Simulation summary

Compound & Symmetry & Functional & Calculated minimum direct band gap [eV] & Calculated E$_{gap}$ with SO coupling [eV] \\
\hline
cubic ZrOSe & P2$_1$3 & DFT-HSE06 & 3.62 & 2.80 \\